Simulation summary

At the HSE06 level, aluminum vacancy near the Al₂O₃/Al₀.₂₅Ga₀.₇₅N(0001) interface (4.1 Å into the Al₀.₂₅Ga₀.₇₅N from interface 2 (N-face (0001̄) Al₀.₂₅Ga₀.₇₅N against Al₂O₃), site bonded to 4 N) (remark: one site in one model; this method missed its lab check) shows a 14N isotropic hyperfine interaction at the main spin-bearing atom, charge state -1 of 18.7 MHz. According to DD-r2SCAN, Ti replacing W (Ti_W) in 2H-WSe₂ (total magnetic moment 0 μB for q = 0 and 1 μB for q = -1) (remark: the spin is unsure; such values missed their lab check) has an E(q = 0, Req of q = -1) − E(q = 0, Req of q = 0) of 0.01 eV, a dimensionless Huang–Rhys coupling constant S for the defect relaxing in charge state 0 from its charge -1 geometry of 0.47, an effective phonon energy at charge 0, 0/-1 configuration coordinate of 17 meV, an E(q = -1, Req of q = 0) − E(q = -1, Req of q = -1) of 0.01 eV, a dimensionless Huang–Rhys coupling constant S for the defect relaxing in charge state -1 from its charge 0 geometry of 0.49 and an effective phonon energy at charge -1, 0/-1 configuration coordinate of 16 meV. According to HSE06 ΔSCF on r2SCAN+rVV10 geometries, an N atom (in C16H40N4Ta, which has no bond to the surface; bonded to 2 C and Ta; one of 2 alike) of reacted Ta(NtBu)(NEt2)3 (turned into C16H40N4Ta (with H from the slab, with no bond to the surface)) on OH- and NH-covered beta-phase Si₃N₄(0001) (6.0 and 6.0 per nm², respectively) (surface coverage 0.67 nm⁻²) (remark: not checked against measurements; the surface is metastable, as it has a lower form; other products may be lower) has a shift in N 1s binding energy relative to N bonded to 2 C and Ta in gaseous TBTDET of 1.16 eV. At the PBEsol level, the band of the Si-O stretch of OH bonded to Si (3 modes per cell) at the reacting site before the step O-H* + Si(nPr)(OMe)3 → O-Si(nPr)(OMe)2* + MeOH on OH-terminated amorphous SiO₂ (4.1 OH nm⁻²) (lateral cell size 1.5 nm²) (remark: one small patch, and a learned potential made the glass) shows an average bond length for the stretching mode of 1.638 Å. At the harmonic transition-state theory on rev-vdW-DF2 level, the dissociation of adsorbed CH₃ into adsorbed CH₂ and H on the C-covered, Al-terminated Al₃Ti(110) surface (12.1 C nm⁻²) (simulation cell of 1.4 nm² in the surface plane) (remark: this method missed its lab check on clean surfaces' barriers; the surface itself rearranges; the layer rearranges into a lower form than its reference; the layer has a lower arrangement that the search missed; counts from the reactant's rearranged layer; the search may have missed a lower arrangement of the layer; may include a further rebuilding of the surface) shows a log10 of the forward rate coefficient in s⁻¹ at 200 °C of 1.3, a log10 of the forward rate coefficient in s⁻¹ at 300 °C of 3.3 and a log10 of the forward rate coefficient in s⁻¹ at 400 °C of 4.6. According to PBE0-D3(BJ)/SMD//B3LYP-D4, the breaking of the silicon–germanium bond of SiH(GeH₃)₂-GeH₃, a cluster mimicking SiGe, by the F⁻ anion with the NH₄⁺ cation in water (explicit solvation by 3 extra waters, 1 molar etchant in preassociated form, associative channel) (remark: this method missed its lab check; ωB97M-V's barriers for Ge and SiGe are far above those from measured etch rates) has a Gibbs free energy barrier at 25 °C (largest rise from the reactants or any preceding minimum) of 104.0 kJ mol⁻¹ and a log10 of the pseudo-first-order Eyring rate constant per bond in s⁻¹ at 25 °C and 1 mol/L preassociated etchant of -5.4. According to PBEsol, Br diffusion along the coincident-site Rh(111)/Al₂O₃(0001) heterointerface (Al-terminated α-Al₂O₃) (surface cell ratio 3:1, misorientation 30°, ε1 = -2.2% and ε2 = -2.2% in Al₂O₃) (remark: the same calculation in r2SCAN missed its lab check; an idealized interface; the cell's two interfaces act on each other across the thin layer) has an activation energy Q for diffusion parallel to [1̄01], incl. any defect formation of 2.28 eV, an activation energy Q for diffusion parallel to [12̄1], incl. any defect formation of 2.28 eV, an activation energy in the easiest direction minus the bulk value of -1.04 eV and a Qgb,min − Q_bulk + E_seg of -2.47 eV. According to r²SCAN, a F–Hf defect pair (F_O–Hf_Ge) in quartz-type GeO₂ (defect charge of +1) has a net Bader charge of one oxygen atom located 3.8 Å from the centre of the defect of -1.29 e, an average Bader charge of 2 O atoms 4.1 Å from the defect center of -1.27 e, a net Bader charge of one oxygen atom located 4.2 Å from the centre of the defect of -1.26 e, a net Bader charge of one oxygen atom located 4.3 Å from the centre of the defect of -1.25 e, a net Bader charge of one germanium atom located 4.5 Å from the centre of the defect of 2.48 e and an average Bader charge of 2 Ge atoms 4.8 Å from the defect center of 2.51 e. According to r2SCAN+rVV10, Ge/Sn co-substituted ZrO₂ (monoclinic, P21/c) with cation fractions of 3.12% and 3.12%, respectively (stress-free, Zr₃₀GeSnO₆₄ SQS supercell, one configuration) has a monoclinic β angle of 98.9 ° and a V per cation of 35.03 Å³. According to TASK, a near-interface O dangling bond bonded to two Al for a-Al₂O₃ on 1L-MoS₂ (a-Al₂O₃ side of interface 1, d = 1.3 Å) (remark: one site in one model; a metastable level in HSE06; the defect moves or rebonds away from this site; includes a wider rearrangement of the stack; its depth differs with its charge; the same calculation in HSE06 missed its lab check) has a defect level (+1/0) above the valence band edge of monolayer MoS₂ of 0.57 eV. At the rev-vdW-DF2//r2SCAN+rVV10 level, the reaction Ga(PMe3)2* + 3 F* → GaF3(PMe3)2(g) at the added Ga atom (originally bonded to 6 F) on GaF₃(011̄2) with one added GaF₃ unit (lateral cell area of 2.01 nm²) (remark: not checked against measurements; a state may be metastable) shows an E_des(etch product) of 3.32 eV. At the rev-vdW-DF2 level, HCOOH* dissociation to CHOH* + O* on CH₃/Ru(0001) with 5.9 CH₃ species/nm² (simulation cell of 1.02 nm² in the surface plane) (remark: this method missed its lab check on clean surfaces' barriers) shows a barrier height from the adsorbed reactant to the transition state of 0.93 eV and a TS energy shift, covered minus clean surface, gas-referenced of 0.48 eV. According to r²SCAN, Li impurity in Ni₃Si in Pm3̄m (chemical potentials bounded by the elemental phases or spontaneous vacancy formation, competing compounds not considered) (remark: this method missed its lab check; this route is in doubt) has a Q (V_Ni mechanism, equilibrium, Ni-rich, from the most stable site) of 2.70 eV and an equilibrium activation energy for diffusion by the Ni vacancy mechanism, relative to its most stable site (Si-rich limit) of 2.01 eV. At the HSE06 on r2SCAN geometries level, an In atom (bonded to 5 O; 3.81 Å from the defect) at an O vacancy (charge +2; the missing O was bonded to 1 Ga and 3 Zn; nearest metals Zn at 2.1 Å, Zn at 2.3 Å, Ga at 2.9 Å, Zn at 2.9 Å and Zn at 3.4 Å) in amorphous In-Ga-Zn oxide (In:Ga:Zn = 1:1:2) (remark: such values missed their lab check, which had only other elements; a learned potential made the glass) shows a ¹¹⁵In quadrupolar coupling constant C_Q of 209 MHz. According to HSE06 at r2SCAN's lattice, a Hf–H defect pair (Hf_Y–Hᵢ) in C-type Y₂O₃ (charge 0, C1 symmetry, local vibrational mode: the highest of 3) has a wave number within the harmonic approximation of 1167 cm-1. According to rev-vdW-DF2 on r2SCAN+rVV10 geometries, one Se atom on free-standing monolayer 1H-WSe2 with two Se vacancies, one in each face and as close as they can be (remark: r2SCAN+rVV10 missed the one such barrier measured; bonds of the sheet break open; changing places with one of the sheet's atoms may be far easier; partly strain, at r2SCAN+rVV10's lattice constant) has a TS energy for crossing the sheet (free-atom reference) of -2.18 eV and an energy at the highest point of the path through the sheet, relative to an adatom on the pristine sheet of -0.74 eV. At the rev-vdW-DF2 level, a bilayer of HfSSe (Se-Hf-S from the bottom) on GaSe midway between AbbA BcA and AbbA CaB stacking (sites lettered from the bottom, anions in capitals, strained to a common lattice) (remark: not checked against measurements; sensitive to the choice of valence shells) shows a ΔE relative to the AbbA BcA configuration of 19.35 meV per unit cell and a perpendicular distance between facing atomic planes of neighbouring layers of 3.262 Å. At the r²SCAN level, a Ga atom (neighbours O at 1.81, 1.83, 1.90 and 1.98 Å; nearest metal Ga at 3.16 Å; 3.32 Å from the defect) at an O vacancy (charge +2; the missing O was bonded to 3 Ga; nearest metals Ga at 1.8 Å, Ga at 2.4 Å, Ga at 2.6 Å, Ga at 2.9 Å and Ga at 3.3 Å) in amorphous ternary oxide containing gallium and zinc in a mole ratio of 5 to 1 (remark: such values missed their lab check; a learned potential made the glass; includes a lasting rearrangement of the glass) shows a nuclear quadrupole coupling constant C_Q of ⁷¹Ga of 18.9 MHz and an EFG asymmetry parameter η of 0.83. At the r²SCAN level, a Lu–Lu defect pair (Lu_Hf–Lu_Hf) in m-HfO₂ (net magnetization 0 μB (q = 0), 1 μB (q = -1), metastable geometry for q = -1) (remark: one charge is never the lowest (negative U); this method missed its lab check) shows a (0/1-) defect level above the top of the valence band of 0.43 eV and a (0/1-) defect level below the bottom of the conduction band of 4.16 eV. According to RPBE//r2SCAN+rVV10, the reaction AlMe2* → AlMe* + Me* (further dissociation; following AlMe3 → AlMe2* + Me*; the grafted Al is bonded to three Co of the surface) on adsorbate-free Co(0001) (0.84 nm² slab cell) (remark: not checked against measurements) has a net energy change on reaction, ΔE of -0.21 eV and a ΔEr to the product at the lowest-energy site found of -0.26 eV. According to DD-PBE0 on HSE06 geometries, Pt replacing Zr (Pt_Zr) in monoclinic ZrO₂ in P2₁/c (charge -3, spin 1/2, about C1 symmetry, nucleus: Zr with 7 O at 2.08 to 2.31 Å and 1 Pt at 2.79 Å, 2.79 Å from the atom with the most spin) (remark: hardly checked against measurements for such a metal; this charge is never the stable one; the isotropic part lacks core polarization) has a ⁹¹Zr dipolar hyperfine term T (A∥ = a_iso + 2T) of -0.55 MHz. According to r2SCAN molecular dynamics, one impact of a neutral 15 eV Ar atom on (2×1) O overlayer of 0.5 ML coverage on Mo(110), O in threefold hollows (θi = 0°, aim point 0.1 Å off the centre of the largest gap between the top atoms, impact parameters 1.57 Å to Mo (0.1 Å below the top) and 1.60 Å to Mo (0.1 Å below the top), T = 0 K, depth zero at the host's topmost atom and positive inward) (remark: one trajectory, not a mean) has a kinetic energy of the substrate at t = 1.3 fs of 0.00 eV, a kinetic energy of the substrate at t = 8.9 fs of 0.00 eV, a kinetic energy of the substrate at t = 16.6 fs of 0.00 eV, a kinetic energy of the substrate at t = 24.5 fs of 0.02 eV, a kinetic energy of the substrate at t = 33.1 fs of 0.23 eV and a kinetic energy of the substrate at t = 40 fs of 1.31 eV. According to optB88-vdW//rev-vdW-DF2, nitrogen transfer from CH₃N* to the Sc/Si-terminated ScSi(010) surface (c < a < b axis convention) to give CH₃* and N* (remark: the same calculation in rev-vdW-DF2 missed its lab check) has a barrier height from the adsorbed reactant to the transition state of 1.47 eV. At the r2SCAN+rVV10 level, a neutral As atom on N's site in AlN(0001̄) covered with H (one top atom in four left bare, the rest capped with H, 1.00 nm² cell) (remark: this method missed its lab check; includes a rearrangement of the surface) shows a segregation energy from the fifth atomic layer to the top atomic layer (a covered site) (negative if favourable) of -1.55 eV, a segregation energy from the fifth atomic layer to the top atomic layer (a threefold site) (negative if favourable) of -3.10 eV and an energy change on moving the atom from the fifth to the third atomic layer, negative if favourable of -0.15 eV.